Simulation summary

At the DFT (r2SCAN) level, MgGa2As2 (P2/m) shows a Drude plasma energy ħΩ_p of 0.85 eV, a square root of the mean-square Fermi velocity of 3.12 ×10⁵ m/s, an interconnect figure of merit ρλ of 288 ×10⁻¹⁶ Ω m², an ωp,min of 0.75 eV, a max. plasma freq. of 0.98 eV and an electrical resistivity times electron mean free path (ρ·λ) for transport along the best axis of 220 ×10⁻¹⁶ Ω m².